Mg3Fe4Mo6O24 (space group P-1); r2SCAN+U shifted to the HSE06 gap; index of refraction at 589 nm along a principal axis tilted 42° from b: 2.28; index of refraction at 589 nm along a principal axis tilted 50° from b: 2.37; refractive index at 589 nm in a direction 36° from the a axis: 2.44
C₁₄H₁₁ClF₃N (space group P-1); r2SCAN+rVV10 shifted to the HSE06 gap; refractive index at 589 nm at 44° to the c axis: 1.56; index of refraction at 589 nm along a principal axis tilted 24° from b: 1.88; refractive index at 589 nm in a direction 44° from the a axis: 2.41